Fe2Ni12GaGe in I4/mmm, tetragonal was studied in PET-OMat-S (machine-learned potential) (remark: without LO-TO splitting), where its highest zone-center phonon equals 288 cm⁻¹.

Within SevenNet-l3i5 (machine-learned potential), SrNbPS2 in P4/mmm (remark: without LO-TO splitting) is found to have a highest zone-center phonon of 375 cm⁻¹.

Be3MoN3 in Cmcm was studied in PET-OMat-S (machine-learned potential) (remark: without LO-TO splitting), where its highest zone-center phonon equals 1119 cm⁻¹.

In2Al5P5N2 in R3m was studied in MACE-MPA-0 (machine-learned potential) (remark: without LO-TO splitting), where its highest zone-center phonon equals 682 cm⁻¹.